At the optB88-vdW//rev-vdW-DF2 level, cyclopentadiene adsorbed on Co/Si-terminated CoSi2(110) (remark: the same calculation in rev-vdW-DF2 missed its lab check) shows a surface binding energy of the adsorbate, E_b (negative if bound) of -1.51 eV and a ΔE_f [CH4(g)/H2(g) reference] of 4.46 eV.

According to RPA+rSE@PBEsol//r²SCAN+rVV10, HF adsorbed on α-quartz SiO2(10-10) with 7.6 vicinal silanols per nm² (0.76 intact molecules per nm²) (remark: not checked against measurements) has an adsorption energy, negative when adsorption is favourable of -0.59 eV.

According to RPBE//rev-vdW-DF2, RhF5 adsorbed on Si-terminated MnP-type RhSi(011) (axes b < a < c) (remark: the same calculation in rev-vdW-DF2 missed its lab check) has a surface binding energy of the adsorbate, E_b (negative if bound) of -5.47 eV and a formation energy E_f with respect to solid rhodium and gaseous HF and H2 of 0.92 eV.

At the RPA+rSE@PBEsol//r²SCAN+rVV10 level, SiH4 adsorbed on Si(111), with one OH on each top Si atom (coverage 0.87 per nm², intact) (remark: not checked against measurements; an idealized termination) shows an adsorption energy, negative when adsorption is favourable of -0.20 eV.

According to r²SCAN+rVV10, dicobalt hexacarbonyl tert-butylacetylene adsorbed on amorphous InGaZnO4 with 6.9 OH per nm² (coverage 0.43 per nm², intact) (remark: not checked against measurements; one small patch, and a learned potential made the glass; the surface is metastable, as it has a lower form) has an adsorption energy, negative when adsorption is favourable of -1.02 eV.

At the vdW-DF2 level, HCl adsorbed on TiN(111) with a full monolayer of NH at the next N lattice sites (1.08 intact molecules per nm²) (remark: not checked against measurements; an idealized termination; at best metastable, as a reacted form is lower in r2SCAN+rVV10) shows an adsorption energy, negative when adsorption is favourable of -0.26 eV.

At the rev-vdW-DF2 level, Cu(dmap)2 adsorbed on Al-terminated θ-CuAl2(001) precovered with 5.5 CH3 per nm² (1.83 nm² cell, dmap: 1-dimethylamino-2-propoxide) (remark: this method missed its lab check on clean surfaces; the surface itself rearranges; the layer rearranges into a higher form than its reference, and a lower one may exist) shows a surface binding energy of the adsorbate, E_b (negative if bound) of -3.63 eV.

According to HSE06-D3//r²SCAN+rVV10, OH on fluorinated β-phase Ga2O3(010) with terminal and bridging F densities of 2.9 and 8.7 nm⁻² (0.73 intact molecules per nm²) (remark: not checked against measurements; the surface is metastable, as it has a lower form) has an adsorption energy, negative when adsorption is favourable of -1.27 eV.

According to RPBE-D3//r²SCAN+rVV10, atomic Cl on the β-Si3N4(10-10) surface carrying 4.5 NH2 and 4.5 NH per nm² (adsorbate surface density 0.76 × 10¹⁸ m⁻²) (remark: not checked against measurements) has an adsorption energy, negative when adsorption is favourable of -1.82 eV and a ΔE_ads relative to ½ Cl2(g) of -0.53 eV.

According to r²SCAN+rVV10, BiCl3 adsorbed on the hydroxylated (0001) surface of α-Al2O3, with 15.3 bridging OH groups per nm² (0.73 intact molecules per nm²) (remark: not checked against measurements) has an adsorption energy, negative when adsorption is favourable of -1.98 eV.

At the RPBE//rev-vdW-DF2 level, N2H4 adsorbed on Mo(110) precovered with 8.9 Cl per nm² (1.12 nm² cell) (remark: the same calculation in rev-vdW-DF2 missed its lab check on clean surfaces; the layer rearranges into a higher form than its reference, and a lower one may exist) shows a surface binding energy of the adsorbate, E_b (negative if bound) of 0.76 eV and a change in adsorption energy relative to the clean surface (positive = weaker binding) of 1.67 eV.

At the RPBE-D3//r²SCAN+rVV10 level, XeF2 adsorbed on hydroxylated monoclinic HfO2(-111) with 2.3 × 10¹⁴ terminal and 2.3 × 10¹⁴ bridging OH per cm² (0.76 intact molecules per nm²) (remark: not checked against measurements; at best metastable, as a reacted form is lower in r2SCAN+rVV10) shows an adsorption energy, negative when adsorption is favourable of -0.72 eV.

At the rev-vdW-DF2 level, SiBr4 adsorbed on Si-terminated TiSi2(111) (Strukturbericht C54) (remark: this method missed its lab check) shows a surface binding energy of the adsorbate, E_b (negative if bound) of -0.48 eV and an energy of formation from HBr(g), SiH4(g) and H2(g) of -3.47 eV.

At the r²SCAN+rVV10 level, CO2 adsorbed on the clean Cu(111) surface (1.14 intact molecules per nm²) (remark: this method missed its lab check) shows an adsorption energy, negative when adsorption is favourable of -0.22 eV.

According to optB88-vdW//rev-vdW-DF2, cyclo[C(CH3)CH2CH2CH2CH] adsorbed on Pt(111) (remark: the same calculation in rev-vdW-DF2 missed its lab check) has a surface binding energy of the adsorbate, E_b (negative if bound) of -1.60 eV and a ΔE_f [CH4(g)/H2(g) reference] of 3.64 eV.

At the rev-vdW-DF2 level, pyridine adsorbed on bare NiSi(010), in the setting Pnma, whose b is the shortest axis (0.89 intact molecules per nm²) (remark: not checked against measurements; may include a relaxation of the slab itself; the thin slab distorts; the surface is metastable, as it has a lower form) shows an adsorption energy, negative when adsorption is favourable of -1.89 eV.